DFT results

an extra Ir atom in porous organosilicate glass (SiCOH) with two methyl groups to three Si, charge -1, Fermi level at mid-gap, mean over cells' lowest sites
functional: HSE06 on r2SCAN geometries
remark: not checked against measurements; the glass is a bond-switching model
solution energy (against a free Ir atom): -1.24 eV

Ni3Si (Pm-3m), Mo on Si's site, rich limits set by the pure elements or spontaneous vacancies, ignoring other compounds
functional: RPBE on r2SCAN geometries
remark: not checked against measurements
solution energy (Ni-rich, Mo from bulk Mo): 0.12 eV
solution energy (Si-rich, Mo from bulk Mo): 1.82 eV

ZrC (zirconium monocarbide) (#225), osmium dopant on a carbon site, chemical potentials bounded by the elemental phases or spontaneous vacancy formation, competing compounds not considered
functional: optB86b-vdW on r2SCAN geometries
remark: not checked against measurements
solution energy (Zr-rich, Os from bulk Os): 6.03 eV
solution energy (C-rich, Os from bulk Os): 7.22 eV

SiO<sub>2</sub> glass of ordinary density modelled by the bond-switching method, one Xe atom, most favorable site in one cell, center to nearest glass atom 2.8 Å before insertion, shortest contact after insertion 3.04 Å for Xe–O
functional: r2SCAN+rVV10
remark: not checked against measurements; the glass is a bond-switching model
solution energy (from the free gas, negative if bound): 0.04 eV
zero-point correction to the solution energy: 0.01 eV

interstitial Y in amorphous Ta<sub>75</sub>Si<sub>25</sub>, starting positions at the largest voids, after relaxation, mean over sites
functional: PBEsol on r2SCAN geometries
remark: not checked against measurements; a learned potential made the glass
solution energy (against bulk Y): 2.79 eV

TaN (tantalum mononitride) (#189), germanium dopant on a tantalum site, most stable of the symmetry-inequivalent sites
functional: optB86b-vdW on r2SCAN geometries
remark: not checked against measurements; may not be converged with the cell's size
solution energy (against bulk Ge and bulk Ta): 3.42 eV

interstitial Ga in amorphous ZrO<sub>2</sub>, q = +3, midgap Fermi level, mean over the most stable site in each supercell
functional: r2SCAN
remark: not checked against measurements; a learned potential made the glass
solution energy (against bulk Ga): -1.73 eV
solution energy (against a free Ga atom): -4.56 eV

interstitial Co in amorphous GeSe, q = +2, midgap Fermi level, mean over the most stable site in each supercell
functional: PBEsol on r2SCAN geometries
remark: not checked against measurements; a learned potential made the glass
solution energy (against bulk Co): 0.06 eV
solution energy (against a free Co atom): -5.76 eV

amorphous HfAl2O5, one H2 molecule, at one cell's lowest site, centred 2.3 Å from the nearest atom of the undisturbed glass, closest contact H to O 2.27 Å
functional: r2SCAN on r2SCAN+rVV10 geometries
remark: not checked against measurements; a learned potential made the glass; for the intact gas, which may also react with the glass
solution energy (from the free gas, negative if bound): 0.36 eV

RhSi (rhodium silicide) (#62), palladium dopant on a silicon site, chemical potentials bounded by the elemental phases or spontaneous vacancy formation, competing compounds not considered
functional: r2SCAN
remark: not checked against measurements
solution energy (Rh-rich, Pd from bulk Pd): 1.35 eV
solution energy (Si-rich, Pd from bulk Pd): 3.04 eV

MoC (P-6m2), Mn on Mo's site, rich limits set by the pure elements or spontaneous vacancies, ignoring other compounds
functional: optB86b-vdW on r2SCAN geometries
remark: not checked against measurements
solution energy (Mo-rich, Mn from bulk Mn): 0.94 eV
solution energy (C-rich, Mn from bulk Mn): 0.50 eV

AlCTa<sub>2</sub> (#194), interstitial platinum atom
functional: optB86b-vdW on r2SCAN geometries
remark: not checked against measurements
solution energy (against bulk Pt): -0.11 eV

TiAl<sub>3</sub> (titanium trialuminide) (#139), V_Al–Br complex, lowest-energy Al site, Br coordinated by 4 Ti and 8 Al, vacancy formation energy included, Br from HBr releasing H<sub>2</sub>, Al referenced to the pure element
functional: PBEsol on rescaled r2SCAN geometries
remark: not checked against measurements
solution energy (without zero-point energy): 1.98 eV
solution energy (with zero-point energy from r2SCAN): 1.98 eV

GeSe with an amorphous structure, one Ar atom, most favorable site in one cell, center to nearest glass atom 2.75 Å before insertion, shortest contact after insertion 3.24 Å for Ar–Ge
functional: r2SCAN on r2SCAN+rVV10 geometries
remark: not checked against measurements; a learned potential made the glass
solution energy (from the free gas, negative if bound): 0.53 eV

Ti<sub>2</sub>N (dititanium nitride) (#136), rhodium dopant on a titanium site
functional: RPBE on r2SCAN geometries
remark: not checked against measurements
solution energy (against bulk Rh and bulk Ti): 1.95 eV

WSi<sub>2</sub> (tungsten disilicide) (#139), cadmium dopant on a silicon site, chemical potentials bounded by the elemental phases or spontaneous vacancy formation, competing compounds not considered
functional: optB86b-vdW on r2SCAN geometries
remark: not checked against measurements; may not be converged with the cell's size
solution energy (W-rich, Cd from bulk Cd): 2.03 eV
solution energy (Si-rich, Cd from bulk Cd): 2.49 eV

NbSi<sub>2</sub> (niobium disilicide) (#180), iridium dopant on a silicon site, chemical potentials bounded by the elemental phases or spontaneous vacancy formation, competing compounds not considered
functional: optB86b-vdW on r2SCAN geometries
remark: not checked against measurements
solution energy (Nb-rich, Ir from bulk Ir): 0.51 eV
solution energy (Si-rich, Ir from bulk Ir): 1.31 eV

TiSi (Pnma), Br trapped at a vacancy of Ti, Br next to 4 Si and 4 Ti, host Si displaced off the lattice sites, including the vacancy's formation, Br taken from Br2 gas, removed Ti referred to the pure element
functional: PBEsol on rescaled r2SCAN geometries
remark: not checked against measurements
solution energy (without zero-point energy): 4.67 eV
solution energy (with zero-point energy from r2SCAN): 4.69 eV

IrO<sub>2</sub> (iridium dioxide) (#136), antimony dopant on an iridium site, chemical potentials bounded by the elemental phases or spontaneous vacancy formation, competing compounds not considered
functional: optB86b-vdW on r2SCAN geometries
remark: not checked against measurements
solution energy (Ir-rich, Sb from bulk Sb): -1.01 eV
solution energy (O-rich, Sb from bulk Sb): -3.85 eV

Mo2N (I41/amd), Mg on Mo's site
functional: PBEsol on r2SCAN geometries
remark: not checked against measurements; the host's order may not be its lowest; the perfect host can distort, which makes this less sure; may not be converged with the cell's size
solution energy (against bulk Mg and bulk Mo): -0.64 eV

one additional In atom in an amorphous SiOₓ network with x = 1.75, charge 0 e, most stable site in each amorphous cell, cell-averaged
functional: r2SCAN+rVV10 on r2SCAN geometries
remark: not checked against measurements; the glass is a bond-switching model
solution energy (against bulk In): 1.78 eV
solution energy (against a free In atom): -0.87 eV

Ag (elemental silver) (#225), substitutional potassium dopant
functional: r2SCAN
remark: not checked against measurements
solution energy (against bulk K): 1.39 eV

MoP (molybdenum phosphide) (#187), osmium dopant on a phosphorus site, chemical potentials bounded by the elemental phases or spontaneous vacancy formation, competing compounds not considered
functional: PBEsol on r2SCAN geometries
remark: not checked against measurements
solution energy (Mo-rich, Os from bulk Os): 3.75 eV
solution energy (P-rich, Os from bulk Os): 5.28 eV

AlNTi<sub>2</sub> (#194), tantalum dopant on a titanium site
functional: RPBE on r2SCAN geometries
remark: not checked against measurements
solution energy (against bulk Ta and bulk Ti): 0.86 eV